Computed values

| crystal | space group | method | result |
|---|---|---|---|
| Y2O2(CO3) | Cmcm | r²SCAN shifted to the HSE06 gap | n(0) 1.83; high-frequency dielectric constant 3.34; refractive index n (λ = 589 nm) 1.85; long-wavelength Δn 0.095; Δn(589 nm) 0.100; V-number 54 |
| Rh2PdIn4 | I4/mmm | DFT (r2SCAN) | EFG Vzz (In) 15.4 ×10²¹ V/m²; EFG asymmetry parameter η at the In site 0.43; magnitude of the In quadrupole coupling constant 287 MHz; highest In NQR frequency 47.0 MHz |
| NiPd2Cu | Fm-3m | DFT (r2SCAN) | Ni magnetic moment 1.06 μ_B; Pd magnetic moment 0.19 μ_B; Cu magnetic moment 0.05 μ_B |
| RbAc(SO4)2 | P-1 | hybrid DFT (HSE06) | calculated bandgap energy 7.8 eV |
| La8SnBi5 | I-4 | r²SCAN+rVV10 | 5d-projected electron count per La site in the occupied bands 2.1; barycentre of the filled part of the La 5d band referenced to the Fermi energy -1.98 eV; 4f-projected electron count per La site in the occupied bands 0.1; barycentre of the filled part of the La 4f band referenced to the Fermi energy -1.55 eV; 5s-projected electron count per Sn site in the occupied bands 1.3; barycentre of the filled part of the Sn 5s band referenced to the Fermi energy -7.05 eV |
| K3Mg2AsO6 | C2/m | hybrid DFT (HSE06) | calculated bandgap energy 4.9 eV |
| Sc4PS3 | Cmmm | DFT (r2SCAN) | shear elastic modulus 63.9 GPa; modulus of elasticity 159 GPa; Poisson ratio (ν) 0.24; density 3.54 g/cm3; bulk modulus 102 GPa; universal elastic anisotropy index 0.73 |
| La13Ag2 | P-1 | DFT (r2SCAN) | formation energy from the elements -0.1 eV atom⁻¹ |
| TiTaV2O6 | P1 | r²SCAN+U | electron effective mass m* 4.00 m0 |
| SrLaMg10 | Pmmm | DFT (r2SCAN) | absorption cross section per particle volume (C_abs/V) for a small sphere immersed in water, 400 to 700 nm 15 μm²/μm³; absorption cross section per particle volume (C_abs/V) for a small sphere immersed in water, 700 to 1350 nm 3.9 μm²/μm³ |
| Ac2HgO4 | C2/m | DFT (r2SCAN) | average QTAIM charge of Hg 0.80 e; average QTAIM charge of Ac 2.26 e; average QTAIM charge of O -1.33 e |
| Ti4Rh3Ir | P4/mmm | DFT (r2SCAN) | intensity reflection coefficient at 450 nm 51 %; intensity reflection coefficient at 550 nm 50 %; intensity reflection coefficient at 633 nm 53 %; intensity reflection coefficient at 650 nm 54 % |
| Hf8In | I4/mmm | DFT (r2SCAN) | ε1 at 633 nm -3.7; imaginary part of the dielectric function at 633 nm 20 |
| LaAuOSe | P4bm | hybrid DFT (HSE06) | calculated bandgap energy 2.0 eV |
| C12H10Br2FeN2O6 | P2_1/c | r²SCAN+rVV10 | volume 11 Å3/atom |
| La8RhCu2 | C2/m | DFT (r2SCAN) | resistivity–mean free path product along the worst axis 29.9 ×10⁻¹⁶ Ω m² |